Simulation summary

- CuPt-ordered In0.5Ga0.5As in R3m: PBEsol a-axis lattice constant 4.156 Å, lattice constant c 20.43 Å, crystallographic density Dx 5.452 g/cc, mean nearest-neighbour (NN) spacing 2.500 Å